Calculated properties

| crystal | system | method | remark | result |
|---|---|---|---|---|
| amorphous Si3N4, surface groups: 4.3 NH2/nm² + 4.3 NH/nm² | trichloro(cyclopentadienyl)hafnium adsorbed on a full inhibitor layer of acetylacetone (enol) (bound by Hacac + NH2* → C5H7O2* + NH3; 3.4 per nm²), 1.16 nm² periodic slab model | transition-state theory on rev-vdW-DF2//r2SCAN+rVV10 | not checked against measurements; one patch of a glass that a learned potential made; the slab has a lower form; with estimated vibrations | Arrhenius activation energy of molecular desorption (250 °C) 0.97 eV; log10 of the rate constant of molecular desorption in s⁻¹ (150 °C) 9.1; log10 of the rate constant of molecular desorption in s⁻¹ (250 °C) 11.3; log10 of the rate constant of molecular desorption in s⁻¹ (350 °C) 12.8 |
| amorphous SiO2 with a methylated surface, used as a model of SiOCH, having 2.8 Si-CH3 and 1.4 OH per square nanometer | TiCl4 adsorbed, 1.45 nm² periodic slab model | transition-state theory on ωB97M-V//r2SCAN+rVV10 | not checked against measurements; one patch of a glass that a learned potential made; the slab may have a lower form | Arrhenius activation energy of molecular desorption (250 °C) 0.51 eV; log10 of the rate constant of molecular desorption in s⁻¹ (150 °C) 10.7; log10 of the rate constant of molecular desorption in s⁻¹ (250 °C) 11.9; log10 of the rate constant of molecular desorption in s⁻¹ (350 °C) 12.7 |
| clean (110) surface of tungsten | tetrakis(tert-butoxo)hafnium adsorbed on a full inhibitor layer of pyridine (bound by pyridine → C5H4N* + ½ H2; 4.7 per nm²), less one molecule per cell,, 1.48 nm² periodic slab model | transition-state theory on r2SCAN+rVV10 | not checked against measurements; with estimated vibrations | Arrhenius activation energy of molecular desorption (250 °C) 1.29 eV; log10 of the prefactor of molecular desorption in s⁻¹ (250 °C) 20.8; log10 of the rate constant of molecular desorption in s⁻¹ (150 °C) 5.5; log10 of the rate constant of molecular desorption in s⁻¹ (250 °C) 8.4; log10 of the rate constant of molecular desorption in s⁻¹ (350 °C) 10.4 |
| amorphous Al2O3 with 7.2 OH/nm² | MoCl5 adsorbed on a full inhibitor layer of benzotriazole (bound by benzotriazole + OH* → C6H4N3* + H2O; 3.6 per nm²), less one molecule per cell,, 1.11 nm² periodic slab model | transition-state theory on r2SCAN+rVV10 | not checked against measurements; one patch of a glass that a learned potential made; the slab has a lower form; with estimated vibrations | Arrhenius activation energy of molecular desorption (400 °C) 1.50 eV; log10 of the prefactor of molecular desorption in s⁻¹ (400 °C) 18.8; log10 of the rate constant of molecular desorption in s⁻¹ (250 °C) 4.3; log10 of the rate constant of molecular desorption in s⁻¹ (400 °C) 7.6; log10 of the rate constant of molecular desorption in s⁻¹ (550 °C) 9.6 |
| amorphous HfO2 with 6.7 OH/nm² | (cyclopentadienyl)tris(dimethylamido)hafnium adsorbed on a full inhibitor layer of trichloro(propyl)silane (bound by Si(nPr)Cl3 + H* → SiC3H7Cl2* + HCl; 2.5 per nm²), 1.19 nm² periodic slab model | transition-state theory on HSE06-D3(BJ)//r2SCAN+rVV10 | not checked against measurements; one patch of a glass that a learned potential made; with estimated vibrations | Arrhenius activation energy of molecular desorption (250 °C) 0.78 eV; log10 of the rate constant of molecular desorption in s⁻¹ (150 °C) 9.8; log10 of the rate constant of molecular desorption in s⁻¹ (250 °C) 11.6; log10 of the rate constant of molecular desorption in s⁻¹ (350 °C) 12.8 |
| bare Ru(0001) | (cyclopentadienyl)tris(dimethylamido)hafnium adsorbed on a full inhibitor layer of 3-hexyne (bound by hexyne → C6H9* + ½ H2; 3.2 per nm²), 1.57 nm² cell | transition-state theory on optB88-vdW//r2SCAN+rVV10 | not checked against measurements; with estimated vibrations | Arrhenius activation energy of molecular desorption (250 °C) 0.92 eV; log10 of the rate constant of molecular desorption in s⁻¹ (150 °C) 8.1; log10 of the rate constant of molecular desorption in s⁻¹ (250 °C) 10.2; log10 of the rate constant of molecular desorption in s⁻¹ (350 °C) 11.6 |
| amorphous Ta2O5 with 4.7 OH/nm² | dicarbonyl(cyclopentadienyl)(ethyl)ruthenium adsorbed, 1.27 nm² periodic slab model | transition-state theory on optB88-vdW//r2SCAN+rVV10 | not checked against measurements; one patch of a glass that a learned potential made; the slab has a lower form | Arrhenius activation energy of molecular desorption (250 °C) 1.20 eV; log10 of the rate constant of molecular desorption in s⁻¹ (150 °C) 4.1; log10 of the rate constant of molecular desorption in s⁻¹ (250 °C) 6.8; log10 of the rate constant of molecular desorption in s⁻¹ (350 °C) 8.7; log10 of the rate constant of molecular desorption in s⁻¹ (450 °C) 10.0 |
| clean (111) surface of iridium | MoOCl4 adsorbed, 1.02 nm² periodic slab model | transition-state theory on optB88-vdW//r2SCAN+rVV10 | not checked against measurements; a lower, reacted state exists; the adsorbed molecule has a nearly broken bond | Arrhenius activation energy of molecular desorption (250 °C) 2.61 eV; log10 of the rate constant of molecular desorption in s⁻¹ (150 °C) -13.1; log10 of the rate constant of molecular desorption in s⁻¹ (250 °C) -7.1; log10 of the rate constant of molecular desorption in s⁻¹ (350 °C) -3.1; log10 of the rate constant of molecular desorption in s⁻¹ (450 °C) -0.2 |